Computed values

## Sc4AgCd3 (space group P4/mmm)
r2SCAN results
magnetic moment: 0.00 μB per atom